* amorphous InGaZnO4, Zn atom (bonded to 4 O; 3.84 Å from the defect) at an O vacancy holding one H (charge -1; as H on metal; the missing O was bonded to 1 Ga and 3 Zn; nearest metals Zn at 1.8 Å, Zn at 1.9 Å, Zn at 2.0 Å, Ga at 3.0 Å and In at 3.3 Å): LAK on r2SCAN geometries (remark: such values missed their lab check; a learned potential made the glass; it may ionize in a larger cell; metals trap two of the electrons, and in HSE06 such forms are almost never as stable as charge +1) ⁶⁷Zn NMR quadrupolar coupling parameter C_Q -16.4 MHz